We ran r²SCAN+rVV10 on Cs1 K1 S2 Se1 Sn1 (C2/m, #12) and found that its C$_{11}$ is 34.4 GPa, its C$_{12}$ is 5.1 GPa, its C$_{13}$ is 15.5 GPa, its C$_{22}$ is 39.1 GPa, its C$_{23}$ is 3.5 GPa and its C$_{33}$ is 33.0 GPa.
When BaAu8Bi3 (P3m1) is calculated with r2SCAN, the PDOS(E$_{F}$) of barium 5d orbitals per eV per atom of Ba is 0.25, the PDOS(E$_{F}$) of gold 5d orbitals per eV per atom of Au is 0.048, the PDOS(E$_{F}$) of bismuth 6s orbitals per eV per atom of Bi is 0.017 and the PDOS(E$_{F}$) of bismuth 6p orbitals per eV per atom of Bi is 0.32.
When Ra2OIF (C2/m) is calculated with r²SCAN+rVV10, the ΔE$_{f}$ is -2.96 eV atom⁻¹.
We ran r²SCAN+rVV10 on Bi3 In7 (Cmmm, #65) and found that its In 5s orbital occupancy per atom is 1.4, its E$_{F}$-referenced center of mass of the occupied In 5s partial DOS is -4.48 eV, its In 5p orbital occupancy per atom is 1.6, its Bi 6s orbital occupancy per atom is 1.8, its E$_{F}$-referenced center of mass of the occupied Bi 6s partial DOS is -10.65 eV and its Bi 6p orbital occupancy per atom is 3.0.
When TiV2Mo3B4 (Amm2) is calculated with r2SCAN, the C$_{11}$ is 530 GPa, the C$_{12}$ is 165 GPa, the C$_{13}$ is 157 GPa, the C$_{22}$ is 536 GPa, the C$_{23}$ is 161 GPa and the C$_{33}$ is 533 GPa.
We ran r2SCAN on MgZnAl3 (P21/m) and found that its PDOS(E$_{F}$) of zinc 3d orbitals per eV per atom of Zn is 0.013 and its PDOS(E$_{F}$) of aluminum 3p orbitals per eV per atom of Al is 0.31.
We ran r²SCAN+rVV10 on C$_{16}$H$_{22}$N$_{4}$NiO$_{10}$S$_{2}$ (P-1, #2) and found that its net magnetization is 0.04 μB per atom.
When As1 Ba4 O1 Te1 (Cmcm, #63) is calculated with r²SCAN+rVV10, the CIELAB lightness is 56, the CIE 1976 a* coordinate is -5, the yellowness (b*) is -5 and the C* (CIELAB color) is 7.
We ran r2SCAN on Co12 Cr1 V3 (P4/mmm, #123) and found that its avg. Bader vol. (V) is 9.0 Å3, its avg. Bader vol. (Cr) is 9.6 Å3 and its avg. Bader vol. (Co) is 11.4 Å3.
We ran r²SCAN shifted to the HSE06 gap on I6 O18 Rb2 Sn1 (R-3, #148) and found that its static refractive index n(0) is 1.96, its ε$_{∞}$ is 3.83, its index of refraction n for 589 nm light is 2.01, its static electronic birefringence is 0.088, its double refraction for 589 nm light is 0.094 and its ν$_{d}$ is 25.
We ran r2SCAN on Ba1 In2 Sn6 (Immm, #71) and found that its unscreened free-carrier plasma energy ħω_p is 4.33 eV, its smallest eigenvalue of the unscreened plasma frequency tensor is 3.12 eV, its energy of the lowest plasmon mode is 11.23 eV, its negative of the ratio of the real to the imaginary part of the permittivity at 633 nm is 0.22, its total solar absorptance of an opaque surface is 34 % and its T$_{lum}$ (film thickness 10 nm) is 16 %.
When Ir1 Pt2 Zn6 (C2/m, #12) is calculated with r2SCAN, the avg. Bader vol. (Ir) is 18.3 Å3, the avg. Bader vol. (Pt) is 19.4 Å3 and the avg. Bader vol. (Zn) is 11.6 Å3.
We ran r²SCAN+U+rVV10 on Br8 Sn1 V3 (R-3m, #166) and found that its m$_{e}$* (∥ ab) is 2.6 m0.
We ran r²SCAN+rVV10 on As2 La6 S3 Se1 (C2/m, #12) and found that its absorptive part of the interband relative permittivity at 3 eV is 4.7 and its absorptive part of the interband relative permittivity at 5 eV is 6.2.
When As1 Mg1 Se3 (R-3, #148) is calculated with r²SCAN+rVV10, the electron effective mass is 0.63 m0.
We ran r2SCAN on BaMgPtGa2 (Imm2) and found that its maximum ρλ over the transport axes is 21.1 ×10⁻¹⁶ Ω m².